We ran PBEsol on ZrCuSn [P63mc, #186] and found that its B_0 is 119 GPa.

When WPt2Cu [Pmmm, #47] is calculated with PBEsol, the B_0 is 278 GPa.

When RbIrS2 [R-3m, #166] is calculated with PET-MAD-S 1.6+D3(BJ) (machine-learned potential), the B_0 is 80 GPa.

When LiTi2IO6 [R3, #146] is calculated with PBEsol, the B_0 is 126 GPa.

We ran r²SCAN on chalcopyrite MgGeP2 and found that its B_0 is 72 GPa.

When BaPdO3 [P63mc] is calculated with SevenNet-0 (machine-learned potential), the B_0 is 51 GPa.

When In3GaAl2As6 [Pmm2, #25] is calculated with PBEsol, the B_0 is 63 GPa.

When BAl4As4Sb [Imm2, #44] is calculated with PET-OMAD-S (machine-learned potential), the B_0 is 70 GPa.

When K2SbO3F [I4mm, #107] is calculated with SevenNet-0 (machine-learned potential), the B_0 is 66 GPa.

We ran MACE-MPA-0 (machine-learned potential) on Ba2Bi2O2Te3 [C2/m, #12] and found that its B_0 is 28 GPa.

We ran PBEsol on InAl5P4As2 [P3m1] and found that its B_0 is 78 GPa.

We ran PBEsol on Hf4NiGe [I422] and found that its B_0 is 138 GPa.

We ran PET-OMAD-S (machine-learned potential) on chalcopyrite AgAlTe2 and found that its B_0 is 47 GPa.

We ran PBEsol on Mg2NiGa3 [Pmm2, #25] and found that its B_0 is 71 GPa.

We ran MACE-MPA-0 (machine-learned potential) on BaIn2PbO6 [R-3] and found that its B_0 is 74 GPa.

We ran r²SCAN on Pt4GeSi [P4/mmm, #123] and found that its B_0 is 209 GPa.

We ran MACE-MPA-0 (machine-learned potential) on Cu3SbTe4 [C2/m, #12] and found that its B_0 is 44 GPa.

We ran r²SCAN on La6In2NO [Fm-3m, #225] and found that its B_0 is 69 GPa.

When Sr3AsIBr2 [P4/mmm, #123] is calculated with HSE06, the B_0 is 29 GPa.

We ran PBEsol on AlIn3PAsSb2 [Cm, #8] and found that its B_0 is 53 GPa.

When CsMgAuTe2 [Cmme, #67] is calculated with PBEsol, the B_0 is 18 GPa.

When GeSi6C7 [R3m, #160] is calculated with PET-OMAD-S (machine-learned potential), the B_0 is 208 GPa.

When HfWGa [Imma] is calculated with PBEsol, the B_0 is 184 GPa.

We ran PET-OMat-S+D3(BJ) (machine-learned potential) on YTeCl [P4/nmm] and found that its B_0 is 68 GPa.

We ran MACE-MPA-0 (machine-learned potential) on MnFeCo6B4 [Amm2, #38] and found that its B_0 is 207 GPa.

When TiTaAl2 [P2/m, #10] is calculated with PET-MAD-S 1.6 (machine-learned potential) (remark: doubtful: the cell is unstable against strain in DFT), the B_0 is 145 GPa.

We ran HSE06 on Ta2GeC [P63/mmc, #194] and found that its B_0 is 228 GPa.

We ran PBEsol on NaLa2TaO6 [R3, #146] and found that its B_0 is 70 GPa.

When RbKN2F [C2/m, #12] is calculated with PET-MAD-S 1.6 (machine-learned potential), the B_0 is 24 GPa.

When In5AlP6 [R3, #146] is calculated with SevenNet-0 (machine-learned potential), the B_0 is 58 GPa.

We ran PBEsol on La4N2Te3 [C2/c, #15] and found that its B_0 is 57 GPa.

We ran PBEsol on Ge5SiN8 [F-43m, #216] and found that its B_0 is 248 GPa.